## SnCd2SiAs4 (space group I-42m), +3.6% uniaxial strain along [100]
MACE-MPA-0 (machine-learned potential) results
strain energy per atom: 3.433 meV per atom
σ (uniaxial, tension positive): 1.174 GPa